{"compound": "greenockite (CdS)", "system": "Y_Cd, in the growth limit that most favours this defect", "method": "r2SCAN+rVV10 with HSE06 band edges", "remark": "further charges may be stable", "E_form at the VBM (q = +1) [eV]": -0.86, "E_form at the VBM (q = 0) [eV]": 1.34}
{"compound": "CuAu-type InGaAs2", "system": "nearest-neighbor Te_As–V_Ga pair, ordered mixed crystal", "method": "HSE06", "remark": "v_Ga can rearrange into a lower defect", "E_bind (Te_As[+1] + V_Ga[-2] -> (Te_As–V_Ga)[-1], positive means attraction) [eV]": 1.07, "E_bind (Te_As[+1] + V_Ga[-3] -> (Te_As–V_Ga)[-2], positive means attraction) [eV]": 1.28}
{"compound": "rhombohedral Ba4Nb2TeO12", "space_group": "#160", "system": "V_O, 9b site (0.17, 0.83, 0.5), under growth conditions most favorable to the defect", "method": "r2SCAN with HSE06 band edges", "remark": "further charges may be stable", "E_form at the VBM (q = +2) [eV]": -2.88}
{"compound": "tetragonal Y2Hf2O5Se2", "space_group": "#139", "system": "Hf_Y", "method": "r2SCAN with HSE06 band edges", "remark": "further charges may be stable", "emission bandwidth at room temperature for hole capture by a center of charge 0 [eV]": 0.45}
{"compound": "cubic Zn4Se3S", "space_group": "#215", "system": "F_Se", "method": "r2SCAN with HSE06 band edges", "(-1/+1) thermodynamic transition level above the valence band edge [eV]": 2.01, "(-1/+1) thermodynamic transition level below the conduction band edge [eV]": 0.57}
{"compound": "monoclinic Hf3O3N2", "space_group": "#8", "system": "Hf_i", "method": "r2SCAN with HSE06 band edges", "N_unpaired (q = +4)": 0.00, "N_unpaired (q = +3)": 1, "N_unpaired (q = +2)": 0.00, "N_unpaired (q = 0)": 0.00, "N_unpaired (q = -1)": 1, "N_unpaired (q = -2)": 0.00}
{"compound": "NiPtTe4", "space_group": "P2/m", "method": "r2SCAN+rVV10", "E_exf per unit area [meV/Å²]": 32.4, "layer exfoliation energy (ΔE_exf) [meV/atom]": 146, "monolayer work function [eV]": 4.58, "layer thickness between outermost atomic planes [Å]": 2.79, "bulk interlayer spacing [Å]": 5.28}
{"compound": "monoclinic Bi2WO4(TeO3)2", "space_group": "#15", "system": "N_O, site (0.22, -0.0, 0.45), multiplicity 8, Wyckoff letter f", "method": "HSE06", "(+2/+3) thermodynamic transition level above the valence band edge [eV]": 0.54, "(+2/+3) thermodynamic transition level below the conduction band edge [eV]": 3.37}
{"compound": "Lu3Ga5O12 garnet", "system": "Mg_Ga, Wyckoff 16a (0, 0, 0), at the chemical potential limit that most favors the defect", "method": "r2SCAN with HSE06 band edges", "remark": "further charges may be stable", "E_form at the VBM (q = +1) [eV]": 2.57, "E_form at the VBM (q = 0) [eV]": 1.76, "E_form at the VBM (q = -1) [eV]": 2.79}
{"compound": "rhombohedral MgZnTeSe(10-14) slab", "space_group": "#160", "system": "top layer Zn, then TeSe, from the bulk band edges", "method": "HSE06", "ionization potential [eV]": 5.59}
{"compound": "wurtz-kesterite Li2ZnSnSe4", "system": "Cu_Zn, in the growth limit that most favours this defect", "method": "r2SCAN with HSE06 band edges", "E_form at the VBM (q = +1) [eV]": 0.23, "E_form at the VBM (q = 0) [eV]": 0.43, "E_form at the VBM (q = -1) [eV]": 1.57}
{"compound": "CaRh0.75Ru0.25O3", "space_group": "#62", "system": "chemically disordered alloy", "method": "r2SCAN", "ΔE_mix [meV/atom]": -19.4, "ΔH_mix/[x(1 − x)] [eV per shared site]": -0.517, "total spin moment per atom [μB/atom]": 0.25, "density ρ [g/cm3]": 5.60, "excess volume relative to Vegard's law [%]": 0.2}
{"compound": "orthorhombic MgSO4", "space_group": "#63", "system": "Zn_Mg", "method": "r2SCAN with HSE06 band edges", "(-1/0) thermodynamic transition level above the valence band edge [eV]": 7.04, "(-1/0) thermodynamic transition level below the conduction band edge [eV]": 0.74, "(-2/-1) thermodynamic transition level above the valence band edge [eV]": 7.13, "(-2/-1) thermodynamic transition level below the conduction band edge [eV]": 0.66}
{"compound": "galaxite (MnAl2O4)", "system": "(100) slab, top layer a half-occupied layer of Mn, then 2 O, from the bulk band edges", "method": "r2SCAN+U", "ionization potential [eV]": 5.34}
{"compound": "orthorhombic ZnSnP14", "space_group": "#62", "system": "Ge_P, 8d site (0.02, 0.58, 0.85)", "method": "r2SCAN with HSE06 band edges", "remark": "further charges may be stable", "zero-phonon line (ZPL) for electron capture at q = 0 [eV]": 1.33, "lattice relaxation energy for electron capture by the 0 charge state [eV]": 0.29, "avg. phonon energy (e⁻ capture at q = 0) [meV]": 21, "lower limit of the Huang-Rhys parameter for electron capture at q = 0": 13.9, "classical barrier for electron capture by multiphonon emission at a center of charge 0 [eV]": 0.93, "emission peak energy for radiative electron capture in charge state 0 [eV]": 1.04}
{"compound": "orthorhombic Ca2BiO2(AsO4)", "space_group": "#36", "system": "Sn_Bi, in the growth limit that most favours this defect", "method": "r2SCAN with HSE06 band edges", "E_form (EF at midgap) [eV]": 1.54}